Calculated properties

[r2SCAN on r2SCAN+rVV10 geometries] Cl-terminated α-cristobalite SiO2(101) (4.9 Cl/nm²), surface Cl atom (bonded to Al of the adsorbate; 0.6 Å above the adsorbate-free surface's top heavy atom) beside reacted AlMe2Cl (split into CH3AlCl2 (with Cl from the slab, on Cl) and CH3 (on Si)), coverage 0.61 per nm² (remark: other products may be lower): Q_Bader of Cl (ground state) = -0.81 e, Q_Bader of Cl (final state, incl. core-hole charge) = 0.00 e
[r2SCAN+rVV10] C2H6 adsorbed on fluorinated bixbyite In2O3(111), with 3.4 bridging F per nm², coverage 0.56 per nm², intact: shortest nonbonded distance from H of the adsorbed species to In of the substrate surface = 2.57 Å, largest Δr(C–H) upon adsorption = 0.007 Å, largest C-C bond length change, adsorbed minus free molecule = 0.000 Å
[r2SCAN+rVV10] a 5-atom Au cluster on bare rutile TiO2(110), lowest flat-lying form (remark: depends on the slab's thickness): shortest intracluster Au–Au distance = 2.58 Å, min. distance to a surface oxygen atom = 2.26 Å, q_B(cluster) = 0.61 e, Σm_Hirshfeld over the cluster atoms (spin only) = 0.0 Bohr magnetons, energy to detach the cluster from the support with its shape held frozen (positive if bound) = 4.06 eV
[r2SCAN+rVV10] P21/c Hf0.5Zr0.5O2 with 12.5% of the cations replaced by Sc and 6.25% by W, stress-free, one quasi-random Hf13Zr13Sc4W2O64 cell: ⟨Z*⟩ of Sc = 4.00 e, ⟨Z*⟩ of Hf = 5.25 e, ⟨Z*⟩ of Zr = 5.27 e, ⟨Z*⟩ of W = 6.69 e, ⟨Z*⟩ of O = -2.59 e
[r2SCAN + T-matrix] rutile germanium dioxide, Hf replacing Ge, neutral (remark: not checked against measurements): minimum resonant phonon-scattering frequency, sharp or broad, from the phase shifts δ(ω) = 2.0 THz
[HISS] corundum (alumina), Si replacing Al, net spin 1 μB at charge -2 and 0 μB at charge -3 (remark: such values missed their lab check): energy released on relaxing charge state -2 from the equilibrium geometry of charge state -3 to its own = 2.74 eV, energy released on relaxing charge state -3 from the equilibrium geometry of charge state -2 to its own = 1.97 eV
[HSE06 on r2SCAN geometries] a-Ga-Zn-O (cation ratio Ga:Zn = 1:2), O atom (bonded to 1 Ga and 2 Zn; 1.52 Å from the defect) at interstitial H (charge +1; as a hydroxyl; nearest metals Ga at 2.2 Å, Ga at 2.4 Å, Zn at 2.5 Å, Zn at 2.7 Å and Zn at 2.9 Å) (remark: such values missed their lab check; a learned potential made the glass): ¹⁷O quadrupole coupling C_Q (eQV_zz/h) = -4.00 MHz
[r2SCAN-D4//ωB97X-D3(BJ)] gas-phase process WOCl4·py + e⁻ → [WCl4·py]⁺ + O⁻ + e⁻, py: pyridine (remark: not checked against measurements): thermochemical onset at 0 K = 11.71 eV
[optB86b-vdW] HfS2 under PtSSe (Se-Pt-S from the bottom), AbC AcB-stacked bilayer, sites lettered from the bottom, anions in capitals, strained to a common lattice (remark: not checked against measurements; sensitive to the choice of valence shells): interlayer spacing d (between the facing atomic planes) = 3.038 Å
[rev-vdW-DF2] AlH(CH3)2Cl* dissociation to AlH(CH3)Cl* + CH3* on Ni2Al3(10-11)-Al (remark: this method missed its lab check): energy barrier for the surface reaction from the adsorbed initial state = 0.29 eV
[r2SCAN molecular dynamics] cubic aluminum antimonide (AlSb) in F-43m, No. 216, aluminum recoil atom, bonded to 4 Sb, 144-atom cell at 0 K, kicked along [0.34 0.92 -1], 49° from pointing at a bonded neighbour, on a line that passes 1.1 Å from the Al atom 4.2 Å ahead, one trajectory after a recoil of 7.57 eV: distance of the primary knock-on atom (PKA) from its initial position at 35.84 fs = 2.15 Å, distance of the primary knock-on atom (PKA) from its initial position at 54.35 fs = 2.99 Å, distance of the primary knock-on atom (PKA) from its initial position at 83.2 fs = 3.82 Å, distance of the primary knock-on atom (PKA) from its initial position at 122.16 fs = 4.30 Å, distance of the primary knock-on atom (PKA) from its initial position at 180.6 fs = 4.84 Å, distance of the primary knock-on atom (PKA) from its initial position at 273.12 fs = 5.24 Å
[r2SCAN molecular dynamics] disilicon dinitride oxide (Si2N2O), nitrogen recoil atom, sinoite structure, axes c < b < a, bonded to 3 Si, 200-atom cell at 0 K, kicked along [-0.17 1 -0.64], 54° from pointing at a bonded neighbour, on a line that passes 1.4 Å from the Si atom 1.0 Å ahead, one trajectory after a recoil of 17.2 eV (remark: an atom ends near the limit at which its site counts as vacant): residual N vacancy count = 1, residual O vacancy count = 0.00, residual Si vacancy count = 0.00
[r2SCAN on HSE06 geometries] diamond cubic Si in Fd-3m, interstitial Re, charge 0, spin 1/2, about D2 symmetry, nucleus: Si with 4 Si at 2.35 to 2.36 Å, 4.5 Å from the atom with the most spin, mean of 4 alike, the higher in axial coupling's size of 2 such: Voronoi spin population of the atom = 0.008 electrons
[optB88-vdW//rev-vdW-DF2] reaction Ru(PhEt)(chd)* → Ru(cyclo[C(CH2CH2)CHCHCHCHCH])(chd)* + H* on Ru(10-15) precovered with 1.2 PhEt per nm², 1.69 nm² cell, PhEt: ethylbenzene, chd: 1,3-cyclohexadiene (remark: the same calculation in rev-vdW-DF2 missed its lab check on clean surfaces' barriers; an adsorbate's ring lies on the surface, and has nearly left its metal): energy barrier for the surface reaction from the adsorbed initial state = 1.14 eV
[rev-vdW-DF2] SiH4* → SiH3* + H* on Br-precovered, Si-terminated tetragonal WSi2(112) (6.4 Br/nm²), 1.24 nm² cell (remark: this method missed its lab check on clean surfaces' barriers; the layer has a lower arrangement that the search missed; the surface itself rearranges; it binds differently on the clean surface): ΔΔE_TS (covered − clean, each vs. gas phase) = 0.37 eV
[HSE06 on r2SCAN geometries] amorphous indium gallium zinc oxide with an atomic ratio of In:Ga:Zn = 3:1:1, O atom (bonded to 4 In; 3.52 Å from the defect) at interstitial H (charge -1; as H on metal; nearest metals Zn at 1.9 Å, In at 1.9 Å, In at 2.1 Å, In at 3.1 Å and In at 3.2 Å) (remark: such values missed their lab check; a learned potential made the glass; usually not the lowest form at this charge; includes a lasting rearrangement of the glass): ¹⁷O quadrupole coupling C_Q (eQV_zz/h) = 2.41 MHz